Computed values

a-InGaZnO4 at a low density of 5.53 g/cm³, O atom (bonded to 3 In and 1 Zn at 1.95 to 2.30 Å), quenched structure 1, no defects / r2SCAN with semicore states (remark: such values missed their lab check; a learned potential made the glass) / quadrupole coupling C_Q of ¹⁷O: 3.07 MHz